Simulation summary

formula; symmetry; system; method; remark; result
monoclinic ZrO2; P21/c; vacancy of O next to a vacancy of O, in its lowest form at each charge; DD-r2SCAN; not checked against measurements; "lowest eigenvalue of the elastic dipole tensor in charge state 0 (positive for lattice expansion) -4.2 eV; second-largest principal component of the elastic dipole tensor for charge state 0 (positive if the defect expands the lattice) 0.2 eV; maximum eigenvalue of the elastic dipole tensor P_ij for q = 0 (positive = expansive) 1.0 eV"
wurtzite BeO; P63mc; vacancy of Be, in its lowest form at each charge; HSEsol; not checked against measurements; "lowest eigenvalue of the elastic dipole tensor in charge state 0 (positive for lattice expansion) 1.4 eV; second-largest principal component of the elastic dipole tensor for charge state 0 (positive if the defect expands the lattice) 2.3 eV; maximum eigenvalue of the elastic dipole tensor P_ij for q = 0 (positive = expansive) 6.5 eV"
GaSb (gallium(III) antimonide); -; O_i, lowest-energy state along the hop path; hybrid DFT (HSE06); not checked against measurements; "lowest eigenvalue of the elastic dipole tensor in charge state 0 (positive for lattice expansion) 2.4 eV; second-largest principal component of the elastic dipole tensor for charge state 0 (positive if the defect expands the lattice) 2.5 eV; maximum eigenvalue of the elastic dipole tensor P_ij for q = 0 (positive = expansive) 10.2 eV"
hexagonal La2O3; P-3m1; F on O's site next to Si on La's site, in its lowest form at each charge; DD-r2SCAN; not checked against measurements; "lowest principal value of the elastic dipole tensor for q = +2, E_F = E_VBM (positive = expansive) -12.4 eV; median eigenvalue of P_ij for q = +2 and E_F = E_v (positive = lattice expansion) -9.2 eV; largest eigenvalue of the defect force-dipole tensor at charge +2, with the Fermi level at the valence band edge (positive when the defect expands the lattice) 5.0 eV"
tetragonal rutile tin(IV) oxide; -; V_Sn–F_O center, charge-state-specific ground-state geometry; DFT (r2SCAN); "the supercell may bias an open shell's anisotropy; not checked against measurements"; "lowest principal value of the elastic dipole tensor for q = -2, E_F = E_VBM (positive = expansive) 2.6 eV; median eigenvalue of P_ij for q = -2 and E_F = E_v (positive = lattice expansion) 6.6 eV; largest eigenvalue of the defect force-dipole tensor at charge -2, with the Fermi level at the valence band edge (positive when the defect expands the lattice) 14.3 eV"
zircon-type ZrSiO4; -; Y_Zr, charge-state-specific ground-state geometry; DFT (r2SCAN); not checked against measurements; "lowest principal value of the elastic dipole tensor for q = -1, E_F = E_VBM (positive = expansive) 11.5 eV; median eigenvalue of P_ij for q = -1 and E_F = E_v (positive = lattice expansion) 11.5 eV; largest eigenvalue of the defect force-dipole tensor at charge -1, with the Fermi level at the valence band edge (positive when the defect expands the lattice) 12.7 eV"
monoclinic hafnium(IV) oxide; P21/c; V_O–W_Hf center, charge-state-specific ground-state geometry; hybrid DFT (HSE06); "the supercell may bias an open shell's anisotropy; not checked against measurements"; "lowest principal value of the elastic dipole tensor for q = -1, E_F = E_VBM (positive = expansive) -6.1 eV; median eigenvalue of P_ij for q = -1 and E_F = E_v (positive = lattice expansion) -1.8 eV; largest eigenvalue of the defect force-dipole tensor at charge -1, with the Fermi level at the valence band edge (positive when the defect expands the lattice) 3.8 eV"
L12 scandium trialuminide; -; Ag_Al; DFT (PBEsol); not checked against measurements; "lowest eigenvalue of the elastic dipole tensor (positive for lattice expansion) -0.2 eV; median of the three elastic dipole tensor eigenvalues (positive when the crystal tends to expand) 1.6 eV; largest principal value of the elastic dipole tensor (positive for lattice expansion) 1.6 eV"
wurtzite GaN; P63mc; Mo on Ga's site, in its lowest form at each charge; DFT (r2SCAN); not checked against measurements; "lowest principal value of the elastic dipole tensor for q = +3, E_F = E_VBM (positive = expansive) 2.8 eV; median eigenvalue of P_ij for q = +3 and E_F = E_v (positive = lattice expansion) 14.3 eV; largest eigenvalue of the defect force-dipole tensor at charge +3, with the Fermi level at the valence band edge (positive when the defect expands the lattice) 14.3 eV"
4H-carborundum; P63mc; F_i–B_Si center, charge-state-specific ground-state geometry; hybrid DFT (HSE06); not checked against measurements; "lowest eigenvalue of the elastic dipole tensor in charge state 0 (positive for lattice expansion) -6.3 eV; second-largest principal component of the elastic dipole tensor for charge state 0 (positive if the defect expands the lattice) -4.3 eV; maximum eigenvalue of the elastic dipole tensor P_ij for q = 0 (positive = expansive) 27.3 eV"
ZnO (zinc monoxide); -; Al_Zn, charge-state-specific ground-state geometry; hybrid DFT (HSE06); not checked against measurements; "lowest principal value of the elastic dipole tensor for q = +1, E_F = E_VBM (positive = expansive) -2.7 eV; median eigenvalue of P_ij for q = +1 and E_F = E_v (positive = lattice expansion) -1.7 eV; largest eigenvalue of the defect force-dipole tensor at charge +1, with the Fermi level at the valence band edge (positive when the defect expands the lattice) -1.7 eV"
zinc-blende SiGe; -; P_Ge–Ga_Si center, ordered phase of the alloy, minimum-energy defect configuration at each q; DD-r2SCAN; not checked against measurements; "lowest eigenvalue of the elastic dipole tensor in charge state 0 (positive for lattice expansion) -1.5 eV; second-largest principal component of the elastic dipole tensor for charge state 0 (positive if the defect expands the lattice) -1.5 eV; maximum eigenvalue of the elastic dipole tensor P_ij for q = 0 (positive = expansive) -1.2 eV"
beta-Si3N4; P63/m; Ga on Si's site, in its lowest form at each charge; hybrid DFT (HSE06); not checked against measurements; "lowest principal value of the elastic dipole tensor for q = -1, E_F = E_VBM (positive = expansive) 8.7 eV; median eigenvalue of P_ij for q = -1 and E_F = E_v (positive = lattice expansion) 11.4 eV; largest eigenvalue of the defect force-dipole tensor at charge -1, with the Fermi level at the valence band edge (positive when the defect expands the lattice) 12.3 eV"
Au; Fm-3m; Ge on Au's site next to a vacancy of Au, in the lowest form on its migration path; RPBE; "a rival form or path lies close; the same calculation in PBEsol missed its lab check"; "lowest eigenvalue of the elastic dipole tensor (positive for lattice expansion) -5.2 eV; median of the three elastic dipole tensor eigenvalues (positive when the crystal tends to expand) -5.1 eV; largest principal value of the elastic dipole tensor (positive for lattice expansion) -4.4 eV"
AlN (aluminium nitride); -; Zn_i, lowest-energy state along the hop path; hybrid DFT (HSE06); "a rival form or path lies close; not checked against measurements"; "lowest principal value of the elastic dipole tensor for q = +2, E_F = E_VBM (positive = expansive) 7.5 eV; median eigenvalue of P_ij for q = +2 and E_F = E_v (positive = lattice expansion) 9.9 eV; largest eigenvalue of the defect force-dipole tensor at charge +2, with the Fermi level at the valence band edge (positive when the defect expands the lattice) 26.8 eV"
beta-gallium sesquioxide; C2/m; Cr_Ga, charge-state-specific ground-state geometry; DFT (r2SCAN); "the supercell may bias an open shell's anisotropy; not checked against measurements"; "lowest principal value of the elastic dipole tensor for q = +2, E_F = E_VBM (positive = expansive) 0.0 eV; median eigenvalue of P_ij for q = +2 and E_F = E_v (positive = lattice expansion) 1.1 eV; largest eigenvalue of the defect force-dipole tensor at charge +2, with the Fermi level at the valence band edge (positive when the defect expands the lattice) 2.2 eV"